r²SCAN gives delta-NiIn a net magnetic moment μ of 0.0 Bohr magnetons per atom.
r2SCAN+U+rVV10 gives nickel dioxide (NiO2) (Pnnm) a net magnetic moment μ of 0.0 Bohr magnetons per atom.
r2SCAN+rVV10 predicts that antimony pentaselenide (Sb2Se5) (P2_1) has a net magnetic moment μ of 0.0 Bohr magnetons per atom.
r²SCAN predicts that Rh1 Y2 (I4/mmm) (remark: the magnetic order is undecided) has a net magnetic moment μ of 0.1 Bohr magnetons per atom.
r²SCAN predicts that Be1 Co1 Fe1 (I4mm) has a net magnetic moment μ of 1.5 Bohr magnetons per atom.
r²SCAN gives La1 Na1 Pb4 Se6 (I4_1/amd) a net magnetic moment μ of 0.0 Bohr magnetons per atom.
r2SCAN+rVV10 predicts that HgCd2BeTe4 (P-4m2) has a net magnetic moment μ of 0.0 Bohr magnetons per atom.
r²SCAN predicts that Ca2 Sc4 Se5 Si1 (P2/m) has a net magnetic moment μ of 0.0 Bohr magnetons per atom.
r²SCAN predicts that Ba3 Ni2 (P-6m2) has a net magnetic moment μ of 0.3 Bohr magnetons per atom.
r²SCAN predicts that Al2 Ge1 O6 Sr1 (P2_1/c) has a net magnetic moment μ of 0.0 Bohr magnetons per atom.
r²SCAN predicts that As1 O7 P2 Rb1 (C2) has a net magnetic moment μ of 0.0 Bohr magnetons per atom.
r²SCAN gives C2 Ni1 Pr1 (Amm2) (remark: 4f moments left out) a net magnetic moment μ of 0.0 Bohr magnetons per atom.